Crystal; System; Functional; Lattice constant a [Å]; Height between the outermost atoms [Å]
Sc2F3Br3; sheet; GGA-PBE; 6.228; 2.629